First-principles data

Compound & Space group & Case & Functional & Remark & Result \\
\hline
amorphous Al$_2$O$_3$ with 7.2 OH/nm² & - & reaction HfCl4 → HfCl3* + Cl*, 1.11 nm² cell & HSE06-D3(BJ)//r2SCAN+rVV10 & not checked against measurements; one patch of a glass that a learned potential made; other bonds change too; the product is barely a minimum; the slab has a lower form & ΔE$_r$ for forming the adsorbed products from the non-interacting reactants -2.59 eV \\
hydroxylated m-HfO$_2$($\bar{1}$11) with 2.3 terminal and 2.3 bridging OH groups per nm² & - & band of the antisymmetric Hf-O stretch of O bonded to three Hf (mixed with the skeletal bend at Hf bonded to Cl and six O; one mode per cell) at the reacting site before the step O-H* + O-HfCl3* → (O)2HfCl2* + HCl (earlier: HfCl4 binds at O-H and loses Cl as HCl), 1.3 nm² cell & r2SCAN+rVV10 & - & mean internuclear distance r of the bonds taking part in the stretch 2.020 Å; longitudinal interatomic force constant (Cartesian IFC) of the bond 9.9 eV/Å²; participation of the named motion in the band 40 % \\
the gas-phase dissociative electron attachment e⁻ + PH2(NHtBu) → PH2⁻ + NHtBu & - & - & r2SCAN-D4//ωB97X-D3(BJ) & not checked against measurements & reaction threshold energy from thermochemistry at 0 K 1.64 eV \\
CH$_3$O(ads) → HCHO(ads) + H(ads) on TiN(100) with mixed N/Ti termination & - & - & RPBE//rev-vdW-DF2 & not checked against measurements & ΔE$_{rxn}$ (species adsorbed separately) 1.44 eV \\
tetragonal Hf$_{0.5}$Zr$_{0.5}$O$_2$:La,Ta (P42/nmc, 6.25% La and 6.25% Ta relative to all cations) & - & clamped to the polar phase's (001) plane at 0% biaxial strain, in its own lowest orientation, one quasi-random Hf14Zr14La2Ta2O64 cell & LDA & not checked against measurements & calculated bandgap energy (counting any defect levels) 3.77 eV \\
gaseous WF5(NEt2) & - & name: (diethylamido)pentafluorotungsten & binary-encounter-Bethe (BEB) theory on Hartree-Fock orbitals with an ωB97M-V threshold & not checked against measurements; Hartree-Fock's electronic state may differ from DFT's & total EI cross section (10 eV) 0.00758 Å²; total EI cross section (12 eV) 0.216 Å²; total EI cross section (15 eV) 0.639 Å²; total EI cross section (20 eV) 3.13 Å²; total EI cross section (30 eV) 9.27 Å²; total EI cross section (50 eV) 15.7 Å² \\
Si(OSiH$_3$)⁺ formation from gas-phase SiH(OSiH$_3$) (e⁻ + SiH(OSiH$_3$) → Si(OSiH$_3$)⁺ + H + 2e⁻) & - & - & PBE0-D3(BJ)//ωB97X-D3(BJ) & not checked against measurements & reaction threshold energy from thermochemistry at 0 K 9.35 eV \\
the reaction Cu(hfac)* + O* → Cu* + CF3C(O)2CHC(CF3)O* on Cu(111) & - & hfac: hexafluoroacetylacetonate & r2SCAN+rVV10//rev-vdW-DF2 & this method puts whole depositions too far uphill & ΔE$_{rxn}$ (species adsorbed separately) 0.34 eV \\
the second intermediate in the aqueous cleavage of the Ge-Sn bond of GeH3-SnH3 (a cluster model of GeSn) by HF2⁻ & - & 3 further explicit waters, etchant at 1 mol/L, direct path with no adduct; at this point: with the bond broken and a new group on the center & B3LYP-D4/C-PCM & - & internuclear distance of the scissile Ge–Sn bond to the leaving group 6.063 Å \\
S_W substitutional impurity in unsupported Janus monolayer WSSe with 2H structure & - & - & rev-vdW-DF2 & such values missed their lab check & (+/0) CTL above the VBM -0.06 eV; (+/0) CTL below the CBM 1.81 eV; vacuum-aligned ε(+1/0) -5.70 eV; (0/−) CTL above the VBM 1.28 eV; (0/−) CTL below the CBM 0.47 eV; vacuum-aligned ε(0/-1) -4.36 eV \\
fcc Pt & - & Mg substitutional & PBEsol & this method missed its lab check & trace of the relaxation volume tensor -0.3 Å3; dE_f/dε for biaxial strain in the (111) plane, tension positive 4 meV/%; strain derivative of the defect formation energy under uniaxial tension along [100] 1 meV/% \\
interstitial Mo in PSG, P/Si = 0.125 & - & charge 0, mean over cells' lowest sites & PBEsol on r2SCAN geometries & not checked against measurements; the glass is a bond-switching model & E$_{sol}$ (ref. bulk Mo) 3.03 eV; insertion energy relative to an isolated Mo atom -4.09 eV \\
isolated neutral Cr–Ni atom pair & - & lowest electronic state found, relative to the separate atoms & scalar-relativistic r2SCAN & not checked against measurements & interaction potential at an internuclear distance of 0.6 Å 571.1 eV; interaction potential at an internuclear distance of 0.7 Å 312.5 eV; interaction potential at an internuclear distance of 0.8 Å 181.0 eV; interaction potential at an internuclear distance of 0.9 Å 107.7 eV; interaction potential at an internuclear distance of 1 Å 63.71 eV; interaction potential at an internuclear distance of 1.1 Å 37.54 eV \\
amorphous In-Ga-Zn-O (In:Ga:Zn = 4:2:3) & - & In atom (bonded to 5 O; to 6 O without the defect; 2.49 Å from the defect) at an O vacancy (charge 0; the missing O was bonded to 2 In, 1 Ga and 1 Zn; nearest metals In at 1.7 Å, Zn at 1.9 Å, In at 2.5 Å, Ga at 2.6 Å and Zn at 3.5 Å) & LAK on r2SCAN geometries & such values missed their lab check, which had only other elements; a learned potential made the glass; it may ionize in a larger cell & C_Q (e²qQ/h) of ¹¹⁵In -207 MHz \\
rock salt GaN with Ca on 6.25% of the cation sites and compensating vacancies on 2.08% of the N sites & - & stress-free, one quasi-random Ga45Ca3N47 cell & r2SCAN+rVV10 & - & effective coordination number of Ga 5.2; mean bond length at Ga sites 2.075 Å; effective coordination number of Ca 5.9; mean bond length at Ca sites 2.346 Å; effective coordination number of N 5.2; mean bond length at N sites 2.082 Å \\
the gas-phase reaction AsH2Br → AsH2 + Br & - & - & ωB97M-V//PBE0-D3(BJ) & - & DH_298 (bond dissociation enthalpy) 245.5 kJ/mol; reaction Gibbs energy, Δ$_r$G, at T = 298 K and p = 1 bar 210 kJ/mol; reaction Gibbs energy, Δ$_r$G, at T = 500 K and p = 1 bar 185 kJ/mol; reaction Gibbs energy, Δ$_r$G, at T = 700 K and p = 1 bar 161 kJ/mol \\
bare GaAs(110) & - & Si atom (bonded to N and 3 C) of intact adsorbed SiMe3(NMe2), coverage 0.74 per nm² & r2SCAN ΔSCF on r2SCAN+rVV10 geometries & not checked against measurements & Si 2p3/2 core-electron binding energy shift (ΔCEBE) from Si attached to N and 3 C in an isolated Me3SiNMe2 molecule 0.41 eV; initial-state part of the Si 2p3/2 shift (relative to Si bonded to N and 3 C in gaseous SiMe3(NMe2)) 1.72 eV; final-state (screening) part of the Si 2p3/2 shift (relative to Si bonded to N and 3 C in gaseous SiMe3(NMe2)) -1.31 eV \\
HfSi$_2$ & Cmcm, No. 63 & single Hf self-diffusion hop by the vacancy mechanism, 3.66 Å jump with fractional vector -1, 0, 0 & RPBE + a wind-force scattering model & the same calculation in r2SCAN missed its lab check; another atom leaves its site on the way; its sign is often wrong in transition metals & K (= Z*$_w$·ρ, j ∥ jump direction, negative along the electron flow) -208 μΩ cm \\
gas-phase dissociation n-C3F7I⁻ → C2F5 + CF2I⁻ & - & parent molecule: heptafluoro-1-iodopropane & ωB97M-V//ωB97X-D3(BJ) & not checked against measurements & ΔE of dissociation at 0 K 2.64 eV \\
the gas-phase dissociative ionization e⁻ + BMe2(NSi2H6) → BMe2 + NSi2H6⁺ (rearranged) + 2 e⁻ & - & - & B2GP-PLYP-D3(BJ)//ωB97X-D3(BJ) & not checked against measurements & reaction threshold energy from thermochemistry at 0 K 11.46 eV \\
polar orthorhombic (Pca21) HfO2 with Sc on 12.5% of the cation sites and Ta on 12.5% of the cation sites & - & stress-free, one quasi-random Hf24Sc4Ta4O64 cell & r2SCAN & - & one third of the trace of the static dielectric tensor at fixed strain 22.9; ε$_a$ at fixed strain (static, long axis) 20.3; low-frequency dielectric constant along [010], clamped cell 25.0; ε$_{33}$^S (static, polar axis c) 23.5 \\
orthorhombic N$_5$Ta$_3$ & - & B replacing N, on the 4c site with 4 Ta neighbours at a mean 2.14 Å & r2SCAN & - & Bader charge on B for defect charge state q = +6 2.26 e; Bader charge on B for defect charge state q = +5 2.26 e; Bader charge on B for defect charge state q = +2 1.21 e; Bader charge on B for defect charge state q = 0 1.20 e; Bader charge on B for defect charge state q = -2 -1.46 e \\
AlCl2I on the mixed aluminum/iridium-terminated IrAl (110) surface & - & - & rev-vdW-DF2 & this method missed its lab check & E$_{ad}$ (negative = bound) -2.71 eV; formation energy w.r.t. Al(s) + HCl(g) + HI(g) + H$_2$(g) -5.61 eV \\
Si$_4$O$_5$N$_2$ on (001) silicon & - & Si atom (bonded to 4 Si at 2.35 to 2.44 Å; 3.8 Å from the defect's centre; 3.2 Å into the Si from the interface) at a Si vacancy (charge 0; 0.6 Å into the Si from the interface) in a stack & r2SCAN ΔSCF on HSE06 geometries & atoms' shifts narrowly missed their lab check; one small model of the interface; atoms move off their sites; the frozen core made Si's shifts 12% too large in test molecules & Si 2p CLS vs. the same atom with the defect absent -0.04 eV \\